Simulation summary

crystal, space group, system, functional, theoretical gap between filled and empty levels [eV]
ordered Ta0.25Nb0.75Sb, "Pmm2, orthorhombic", "neutral niobium-on-tantalum antisite, 32-atom simulation cell", HSE06, 0.000
copper chromium disulfide, "R3m, rhombohedral", "palladium dopant on a copper site, 1 of 7 replaced", PBEsol, 0.000